Computed values

MACE-MPA-0 (machine-learned potential) predicts that YAgO3 (yttrium silver oxide) (space group No. 167) has a volume per atom of 13.0 A^3/atom.

r2SCAN+SOC gives ZrPtGe (zirconium platinum germanide) (space group No. 62) a D(E) averaged from about 0.4 eV below to about 0.4 eV above EF of 0.251 states/eV per atom.